DFT results

## Na2RbB6O10Cl [P2_12_12_1]
r2SCAN shifted to the HSE06 gap results
refractive index at 589 nm (along a): 1.54
refractive index at 589 nm (along b): 1.56
refractive index at 589 nm (along c): 1.54

## PdSb2F12 [P-1]
r2SCAN+rVV10 shifted to the HSE06 gap results
refractive index at 589 nm (at 16° from c): 1.52
refractive index at 589 nm (at 31° from b): 1.58
refractive index at 589 nm (at 50° from a): 1.63